Formula; Symmetry; Functional; Bulk modulus [GPa]
LaSeO3F; P-1; GGA-PBEsol; 38